DFT (r2SCAN) gives rhombohedral NaSr₃BiO₆ (No. 167) an electron Fröhlich coupling constant of 2.25, an electron polaron binding energy E_p of 123 meV, a polaronic electron mass of 0.76 m_e, a hole Fröhlich coupling constant of 5.18, a binding energy E_pol of a hole polaron of 296 meV and an effective LO phonon energy ħω_LO of 53 meV.

r2SCAN+rVV10 and r2SCAN gives triclinic InPSeS₃ (No. 1) an electron Fröhlich coupling constant of 1.70, an electron polaron binding energy E_p of 46 meV, a polaronic electron mass of 1.6 m_e, a hole Fröhlich coupling constant of 1.41, a binding energy E_pol of a hole polaron of 38 meV and a polaronic hole mass of 1.0 m_e.